Calculations on Pt2FeMg (space group P4/mmm) with r²SCAN yield an ωp of 2.25 eV, an rms band velocity at the Fermi level of 3.49 ×10⁵ m/s, a ρλ of 38.1 ×10⁻¹⁶ Ω m², a minimum unscreened plasma frequency of 2.24 eV, a max. plasma freq. of 2.27 eV and a figure of merit ρλ along the optimal transport axis of 38.0 ×10⁻¹⁶ Ω m².
With r2SCAN+rVV10, we obtain for GdNaFr2Br6 (space group Fm-3m) a magnetization of 0.23 T.
With r2SCAN+rVV10, we obtain for BiK2SbS4 (space group P2/m) an electric field gradient (EFG) Vzz at bismuth nuclei of 2.93 ×10²¹ V/m², an asymmetry parameter of the electric field gradient at Bi of 0.11, a Bi NQCC (absolute value) of 29.9 MHz, a Bi NQR frequency ν_NQR (highest line) of 4.97 MHz, an electric field gradient (EFG) Vzz at antimony nuclei of 1.19 ×10²¹ V/m² and an asymmetry parameter of the electric field gradient at Sb of 0.25.
Calculations on Ga2Ca2O2Se3 (space group P-3m1) with r2SCAN+rVV10 yield an average volume of calcium atoms by Bader partitioning of 12.8 Å^3, an average volume of gallium atoms by Bader partitioning of 13.0 Å^3, an average volume of oxygen atoms by Bader partitioning of 18.1 Å^3 and an average volume of selenium atoms by Bader partitioning of 32.9 Å^3.
Calculations on PtRbCs2O2 (space group Pnnm) with HSE06 yield a maximum magnitude of the atomic-sphere moment μ(Pt) of 0.43 μ_B and a maximum magnitude of the atomic-sphere moment μ(O) of 0.20 μ_B.
Calculations on PuPa3Rb4Se8 (space group R-3m) with r2SCAN+rVV10 yield a magnetization M of 0.00 μ_B/atom.
With HSE06, we obtain for SiC (space group P42/mnm) a calculated bandgap of 2.96 eV. Experiment gives SiC (phase not stated) a band gap of 3.23 eV (one of several polytypes).
Calculations on AgPt2NiSc4 (space group R-3m) with r²SCAN yield a perceptual lightness L* of 68, an a* of 6, a CIELAB b* of 16 and a CIELAB chroma of 17.
Calculations on UCaSr2O6 (space group P2_1/c) with r²SCAN yield an E_hull of 0.0 meV atom⁻¹, a cohesive energy per atom of 6.21 eV per atom, a calculated density of 5.98 g/cc and a formation energy with SOC of -3.422 eV per atom.
Calculations on Ag3SrS3 (space group R-3) with r²SCAN yield an average volume of silver atoms by Bader partitioning of 20.7 Å^3, an average volume of strontium atoms by Bader partitioning of 18.4 Å^3 and an average volume of sulfur atoms by Bader partitioning of 27.0 Å^3.
With r²SCAN, we obtain for PtMgCa4 (space group F-43m) a real part of the dielectric function at 633 nm of -9.8 and an imaginary relative permittivity (2nk) at 633 nm of 7.9.
Calculations on NaEuSe2O8 (space group P-1) with r2SCAN shifted to the HSE06 gap yield a refractive index extrapolated to infinite wavelength of 1.76, an electronic contribution to the dielectric constant of 3.09, a refractive index at a wavelength of 589 nm of 1.81, a long-wavelength Δn of 0.061, a Δn(589 nm) of 0.074 and an Abbe number Vd of 11.